First-principles data

1. Ba6Sn2O (P21/c): HSE06 hybrid DFT computed E_g 0.00 eV
2. α-B2O3 (P3121, trigonal): a fit to the RPA's screening (on r2SCAN's bands) screening parameter μ 1.47 Å⁻¹
3. HfTi4N4 (I4/m, tetragonal), neutral V_N: r2SCAN meta-GGA total magnetic moment change ΔM upon vacancy formation 0.00 μ_B
4. Mg2SnF6 (C2/c, monoclinic): HSE06 hybrid DFT computed minimum direct band gap 4.52 eV, crystal density 4.16 g/cc, energy relative to competing phases 32 meV per atom
5. CaAl2Te4 (P4/nbm, tetragonal): HSEsol atomic volume 30.4 Å³/atom
6. Ca4Ru6O19 (I23, cubic): r2SCAN meta-GGA bulk modulus B_0 106 GPa
7. W5N6 (P63/mcm, hexagonal), Mg_i: r2SCAN meta-GGA binding energy (BE) of one additional Mg atom -0.04 eV, insertion voltage for a single Mg atom -0.02 V, volume change on inserting one Mg atom 4.9 Å^3, net cell magnetic moment change ΔM for one added Mg atom 0.00 μ_B
8. Sc4InN3 (P63/mmc, hexagonal), neutral V_In: r2SCAN meta-GGA total magnetic moment change ΔM upon vacancy formation 0.00 μ_B
9. La2Ni4CuGe3 (P4mm), (001) surface: r2SCAN meta-GGA surface energy 1.22 J/m²
10. K4CdP2 (R-3m, rhombohedral): HSE06 hybrid DFT computed E_g 1.47 eV
11. Hg24Zn7ReSe32 (I-42m, tetragonal): r2SCAN+rVV10 computed E_g 0.00 eV
12. Li2PbGeS4 (I-42m): r2SCAN meta-GGA ΔH_f -0.95 eV per atom